Computed values

LC-ωPBE-D3(BJ)/SMD//B3LYP-D4 gives wet etching of the Si-N bond of SiF2-NH in ring cluster SiF2NH(SiH2NH)3 (silicon nitride model) by water (model with 3 extra explicit waters, reacting associatively in pure water) (remark: this method missed its lab check; the change with temperature is unreliable; ωB97M-V's Si-N barriers are far below those from measured etch rates) a log10(k_Eyring/s⁻¹) per bond at 80 °C in pure water of 5.5 and a log10(k_Eyring/s⁻¹) per bond at 160 °C in pure water of 5.4.
LC-ωPBE-D3(BJ)/SMD//B3LYP-D4 gives the aqueous reaction of H3PO4 with B(OH)2-OSi(OH)3 (a model cluster for borosilicate glass) that breaks the B–O bond (associative attack at 1 molar etchant, with 4 more water molecules included explicitly) (remark: this method missed its lab check; the change with temperature is unreliable) a log10(k_Eyring/s⁻¹) per bond at 80 °C with 1 mol/L etchant of 3.2 and a log10(k_Eyring/s⁻¹) per bond at 160 °C with 1 mol/L etchant of 3.0.
LC-ωPBE-D3(BJ)/SMD//B3LYP-D4 gives aqueous Si-F hydrolysis on post-halogen-etch Si (Si(SiH3)3-F cluster) with H3O⁺ as the acid (1 M etchant, +2 explicit H2O, direct reaction, no adduct formed) (remark: this method missed its lab check; the change with temperature is unreliable; probably too high, as the hydronium must stay beside the bond) a log10(k_Eyring/s⁻¹) per bond at 80 °C with 1 mol/L etchant of 0.3 and a log10(k_Eyring/s⁻¹) per bond at 160 °C with 1 mol/L etchant of 1.1.
ωB97M-V/C-PCM//B3LYP-D4 gives the oxidative attack of aqueous H2SO5 on the Si–C bond of the Si(OSiH3)(OH)2-CH3 cluster used to model a low-κ organosilicate (multi-step oxidation pathway, 3 extra explicit waters, 1 mol L⁻¹ pre-associated etchant) (remark: this method missed its lab check; the change with temperature is unreliable; probably too high, as this functional overestimates saddles with a long O-O bond) a lg(k/s⁻¹) per bond from Eyring theory at 80 °C and c(preassociated etchant) = 1 mol/L of -12.2 and a lg(k/s⁻¹) per bond from Eyring theory at 130 °C and c(preassociated etchant) = 1 mol/L of -10.3.
ωB97M-V/C-PCM//B3LYP-D4 predicts that HO2⁻ oxidation of the Si-Si bond in SiH3-SiH3, a cluster model of silicon, in water (stepwise oxidative pathway, 1 M etchant, 4 added explicit waters) (remark: this method missed its lab check; the change with temperature is unreliable) has a log10(k_Eyring/s⁻¹) per bond at 80 °C with 1 mol/L etchant of 4.1.
r²SCAN-D4/SMD//B3LYP-D4 predicts that the aqueous cleavage of the Nb-O bond of NbO(OH)2-ONbO(OH)2 (a cluster model of Nb2O5) by HF with H3O⁺ (3 further explicit waters, etchant at 1 mol/L, its parts already together, a path on which the metal first binds the new group) (remark: this method missed its lab check; the change with temperature is unreliable; the metal has fewer neighbors than in many solids, so may react far more easily than its film; the metal may hold too few waters; ωB97M-V's barriers on metals are below measured ones; forms with a further bridge, which can be much lower, were left out) has a lg(k/s⁻¹) per bond from Eyring theory at 80 °C and c(preassociated etchant) = 1 mol/L of 7.1.
ωB97M-V/C-PCM//B3LYP-D4 gives the H3PO4-aided attack of water that breaks the Ge–Ge bond of the Ge cluster model Ge(OH)3-GeH3 in the aqueous phase (associative attack at 1 molar etchant, with 3 more water molecules included explicitly) (remark: this method missed its lab check; the change with temperature is unreliable; ωB97M-V's barriers for Ge and SiGe are far above those from measured etch rates) a log10(k_Eyring/s⁻¹) per bond at 80 °C with 1 mol/L etchant of -14.1 and a log10(k_Eyring/s⁻¹) per bond at 160 °C with 1 mol/L etchant of -11.2.
LC-ωPBE-D3(BJ)/SMD//B3LYP-D4 gives the aqueous oxidation of the Si-Si bond of SiH(OSiH3)2-SiH3 (a cluster model of silicon's native oxide) by peracetic acid with HF (multi-step oxidation pathway, 3 extra explicit waters, 1 mol L⁻¹ pre-associated etchant) (remark: this method missed its lab check; the change with temperature is unreliable) a lg(k/s⁻¹) per bond from Eyring theory at 80 °C and c(preassociated etchant) = 1 mol/L of -5.0.
PBE0-D3(BJ)/SMD//B3LYP-D4 predicts that the aqueous oxidation of the Si-Ge bond of SiH(GeH3)(OH)-GeH3 (a cluster model of SiGe) by H2O2 with F⁻ (3 further explicit waters, etchant at 1 mol/L, its parts already together, multistep oxidation) (remark: this method missed its lab check; the change with temperature is unreliable; ωB97M-V's barriers for Ge and SiGe are far above those from measured etch rates) has a lg(k/s⁻¹) per bond from Eyring theory at 80 °C and c(preassociated etchant) = 1 mol/L of 2.6.
r²SCAN-D4/SMD//B3LYP-D4 gives the aqueous cleavage of the Si-Ge bond of Si(OH)-Ge at a corner of a ten-atom cage cut from silicon and capped with H, as on a (111) face, with Si elsewhere (a cluster model of SiGe) by OH⁻ (1 M etchant, +3 explicit H2O, direct reaction, no adduct formed) (remark: this method missed its lab check; the change with temperature is unreliable; ωB97M-V's barriers for Ge and SiGe are far above those from measured etch rates) a log10(k_Eyring/s⁻¹) per bond at 80 °C with 1 mol/L etchant of 3.1.
DLPNO-CCSD(T)/CBS//B3LYP-D4 plus ωB97M-V/SMD solvation predicts that the wet-etch reaction in which aqueous HF2⁻ breaks the Si-Si bond of silicon modeled as a Si(SiH3)F2-SiH3 cluster (associative attack at 1 molar etchant, with 2 more water molecules included explicitly) (remark: this method missed its lab check; the change with temperature is unreliable) has a log10(k_Eyring/s⁻¹) per bond at 80 °C with 1 mol/L etchant of 2.0.
ωB97M-V/C-PCM//B3LYP-D4 gives the aqueous cleavage of the Si-O bond of Si(OSiH3)F2-OSiH3 (a cluster model of SiO2) by OH⁻ (no further explicit waters, etchant at 1 mol/L, associative path) (remark: this method missed its lab check; the change with temperature is unreliable; with so few waters the barrier may be far off) a log10(k_Eyring/s⁻¹) per bond at 80 °C with 1 mol/L etchant of 2.5.
PBE0-D3(BJ)/SMD//B3LYP-D4 gives Ti–O bond cleavage by HF in the titanium silicate cluster model Ti(OSiH3)2(OH)-OSiH3 in aqueous solution (3 extra explicit H2O, [etchant] = 1 M, incoming ligand coordinates to the metal first) (remark: this method missed its lab check; the change with temperature is unreliable; the metal has fewer neighbors than in many solids, so may react far more easily than its film; the metal may hold too few waters; ωB97M-V's barriers on metals are below measured ones; forms with a further bridge, which can be much lower, were left out) a log10(k_Eyring/s⁻¹) per bond at 80 °C with 1 mol/L etchant of 5.8.
ωB97M-V/C-PCM//B3LYP-D4 predicts that hydrolysis of Si(CH2Cl)(CH3)2-OSiH3 at the Si-O bond by H2O with H3PO4 as helper, in water (cluster model of a silylated oxide or low-k film) (1 M etchant, +3 explicit H2O, direct reaction, no adduct formed) (remark: this method missed its lab check; the change with temperature is unreliable) has a log10(k_Eyring/s⁻¹) per bond at 80 °C with 1 mol/L etchant of -6.3 and a log10(k_Eyring/s⁻¹) per bond at 160 °C with 1 mol/L etchant of -4.5.
PBE0-D3(BJ)/SMD//B3LYP-D4 gives Si–O bond cleavage by H3PO4 in the low-k organosilicate cluster model Si(CH3)(OH)2-OSiH3 in aqueous solution (no added explicit water, 1 mol L⁻¹ etchant, direct reaction path bypassing any adduct) (remark: this method missed its lab check; the change with temperature is unreliable) a log10(k_Eyring/s⁻¹) per bond at 80 °C with 1 mol/L etchant of -3.1 and a log10(k_Eyring/s⁻¹) per bond at 160 °C with 1 mol/L etchant of -1.9.
ωB97M-V/C-PCM//B3LYP-D4 gives the aqueous-phase scission of the Si-C linkage by OH⁻ in the Si(OH)3-CH3 cluster representing an organosilicate low-κ dielectric (1 explicit waters beyond the reactants, c(etchant) = 1 mol/L, associative) (remark: this method missed its lab check; the change with temperature is unreliable; B3LYP-D4 and ωB97M-V disagree, so the saddle may be misplaced; with so few waters the barrier may be far off) a log10(k_Eyring/s⁻¹) per bond at 80 °C with 1 mol/L etchant of -2.9.
LC-ωPBE-D3(BJ)/SMD//B3LYP-D4 gives the aqueous cleavage of the Si-O bond of SiH(GeH3)2-OH (a cluster model of SiGe) by HF with H3O⁺ (3 further explicit waters, etchant at 1 mol/L, its parts already together, associative path) (remark: this method missed its lab check; the change with temperature is unreliable) a lg(k/s⁻¹) per bond from Eyring theory at 80 °C and c(preassociated etchant) = 1 mol/L of 4.9.
PBE0-D3(BJ)/SMD//B3LYP-D4 predicts that the aqueous cleavage of the Si-C bond of SiF3-CH=CH2 (a cluster model of a low-k film, as made or after a plasma) by F⁻ (3 further explicit waters, etchant at 1 mol/L, associative path) (remark: this method missed its lab check; the change with temperature is unreliable) has a log10(k_Eyring/s⁻¹) per bond at 80 °C with 1 mol/L etchant of -3.5.
r²SCAN-D4/SMD//B3LYP-D4 gives Si–O bond cleavage in SiF3-OSiH3 (a cluster model of SiO2) by OH⁻ in aqueous solution (associative attack at 1 molar etchant, with 4 more water molecules included explicitly) (remark: this method missed its lab check; the change with temperature is unreliable) a log10(k_Eyring/s⁻¹) per bond at 80 °C with 1 mol/L etchant of 4.3.
ωB97M-V/C-PCM//B3LYP-D4 predicts that the aqueous cleavage of the Si-O bond of SiH(CH3)2-OSiH3 (a cluster model of a silylated oxide or low-k film) by water (3 further explicit waters, in pure water, direct path with no adduct) (remark: this method missed its lab check; the change with temperature is unreliable) has a log10(k_Eyring/s⁻¹) per bond at 80 °C in pure water of -7.6 and a log10(k_Eyring/s⁻¹) per bond at 160 °C in pure water of -5.5.
r²SCAN-D4/SMD//B3LYP-D4 predicts that the aqueous oxidation of the Si-H bond of SiH(GeH3)2-H (a cluster model of SiGe) by peracetic acid with HF (3 further explicit waters, etchant at 1 mol/L, its parts already together, one-step oxidation) (remark: this method missed its lab check; the change with temperature is unreliable) has a lg(k/s⁻¹) per bond from Eyring theory at 80 °C and c(preassociated etchant) = 1 mol/L of -1.6.
PBE0-D3(BJ)/SMD//B3LYP-D4 gives Ti–O bond cleavage by HCl in the titanium silicate cluster model Ti(OSiH3)2(OH)-OSiH3 in aqueous solution (extra explicit H2O: 3, etchant: 1 mol/L, preassociated, pathway: metal binds incoming ligand first) (remark: this method missed its lab check; the change with temperature is unreliable; the metal has fewer neighbors than in many solids, so may react far more easily than its film; the metal may hold too few waters; ωB97M-V's barriers on metals are below measured ones; forms with a further bridge, which can be much lower, were left out) a lg(k/s⁻¹) per bond from Eyring theory at 80 °C and c(preassociated etchant) = 1 mol/L of 5.5.
r²SCAN-D4/SMD//B3LYP-D4 predicts that HF2⁻(aq) with NH4⁺(aq) cleaving the Si-Si bond of SiH-Si at a corner of a ten-atom silicon cluster capped with H modelling a (111) surface (1 M pre-complexed etchant, +3 explicit H2O, associative route) (remark: this method missed its lab check; the change with temperature is unreliable; rough, as its top isn't a saddle) has a lg(k/s⁻¹) per bond from Eyring theory at 80 °C and c(preassociated etchant) = 1 mol/L of -6.6.
LC-ωPBE-D3(BJ)/SMD//B3LYP-D4 gives the wet-etch step in which HF and H3O⁺ in water jointly break the Ge-O bond of the GeO2 cluster model Ge(OGeH3)2(OH)-OGeH3 (1 M pre-complexed etchant, +3 explicit H2O, associative route) (remark: this method missed its lab check; the change with temperature is unreliable) a lg(k/s⁻¹) per bond from Eyring theory at 80 °C and c(preassociated etchant) = 1 mol/L of 5.6.
LC-ωPBE-D3(BJ)/SMD//B3LYP-D4 predicts that Sc–O bond cleavage by HF in the scandium silicate cluster model Sc(OH)2(H2O)-OSi(OH)3 in aqueous solution (3 extra explicit H2O, [etchant] = 1 M, incoming ligand coordinates to the metal first) (remark: this method missed its lab check; the change with temperature is unreliable; the metal has fewer neighbors than in many solids, so may react far more easily than its film; the metal may hold too few waters; ωB97M-V's barriers on metals are below measured ones; forms with a further bridge, which can be much lower, were left out) has a log10(k_Eyring/s⁻¹) per bond at 80 °C with 1 mol/L etchant of 5.0.
PBE0-D3(BJ)/SMD//B3LYP-D4 predicts that the cleavage of the In–As bond by H2SO4 in water for the In(OH)2(H2O)-AsH2 cluster model of InAs (extra explicit H2O: 3, etchant: 1 mol/L, preassociated, pathway: metal binds incoming ligand first) (remark: this method missed its lab check; the change with temperature is unreliable; the metal has fewer neighbors than in many solids, so may react far more easily than its film; the metal may hold too few waters; ωB97M-V's barriers on metals are below measured ones) has a lg(k/s⁻¹) per bond from Eyring theory at 80 °C and c(preassociated etchant) = 1 mol/L of -0.1 and a lg(k/s⁻¹) per bond from Eyring theory at 160 °C and c(preassociated etchant) = 1 mol/L of 2.5.
PBE0-D3(BJ)/SMD//B3LYP-D4 gives breaking of the Si–Ge bond in the SiGe model compound Si(GeH3)(OH)2-GeH3 by HF combined with HCl under aqueous conditions (1 M pre-complexed etchant, +3 explicit H2O, associative route) (remark: this method missed its lab check; the change with temperature is unreliable; ωB97M-V's barriers for Ge and SiGe are far above those from measured etch rates) a lg(k/s⁻¹) per bond from Eyring theory at 80 °C and c(preassociated etchant) = 1 mol/L of -0.3.
ωB97M-V/C-PCM//B3LYP-D4 gives the aqueous cleavage of the Si-O bond of Si(OSiH3)2F-OSiH3 (a cluster model of SiO2) by F⁻ (3 further explicit waters, etchant at 1 mol/L, associative path) (remark: this method missed its lab check; the change with temperature is unreliable; rough, as its top isn't a saddle) a log10(k_Eyring/s⁻¹) per bond at 80 °C with 1 mol/L etchant of 0.0.
PBE0-D3(BJ)/SMD//B3LYP-D4 predicts that the HF-mediated oxidation of the Ge-H linkage of cluster GeH(SiH3)2-H (SiGe model) by H2O2 in H2O (microsolvated by 3 additional waters, 1 M etchant with its components preassociated, oxidation in a single step) (remark: this method missed its lab check; the change with temperature is unreliable; B3LYP-D4 and ωB97M-V disagree, so the saddle may be misplaced; ωB97M-V's barriers for Ge and SiGe are far above those from measured etch rates) has a lg(k/s⁻¹) per bond from Eyring theory at 80 °C and c(preassociated etchant) = 1 mol/L of -5.8.
PBE0-D3(BJ)/SMD//B3LYP-D4 gives the oxidation of the Si–H bond in the silicon cluster model SiH(SiH3)2–H by HO2⁻ in aqueous solution (etchant conc. 1 M, multistep oxidation, 0 extra explicit H2O) (remark: this method missed its lab check; the change with temperature is unreliable; with so few waters the barrier may be far off) a log10(k_Eyring/s⁻¹) per bond at 80 °C with 1 mol/L etchant of 6.7.
PBE0-D3(BJ)/SMD//B3LYP-D4 predicts that the cleavage of the In–As bond by HF in water for the In(OH)2(H2O)-AsH2 cluster model of InAs (4 extra explicit H2O, [etchant] = 1 M, incoming ligand coordinates to the metal first) (remark: this method missed its lab check; the change with temperature is unreliable; the metal has fewer neighbors than in many solids, so may react far more easily than its film; the metal may hold too few waters; ωB97M-V's barriers on metals are below measured ones) has a log10(k_Eyring/s⁻¹) per bond at 80 °C with 1 mol/L etchant of -1.8.
ωB97M-V/C-PCM//B3LYP-D4 predicts that the aqueous cleavage of the Al-O bond of AlF2(H2O)-OAl(OH)2(H2O) (a cluster model of Al2O3) by H3PO4 (3 further explicit waters, etchant at 1 mol/L, a path on which the metal first binds the new group) (remark: this method missed its lab check; the change with temperature is unreliable; the metal has fewer neighbors than in many solids, so may react far more easily than its film; the metal may hold too few waters; ωB97M-V's barriers on metals are below measured ones; forms with a further bridge, which can be much lower, were left out) has a log10(k_Eyring/s⁻¹) per bond at 80 °C with 1 mol/L etchant of 7.2 and a log10(k_Eyring/s⁻¹) per bond at 160 °C with 1 mol/L etchant of 8.3.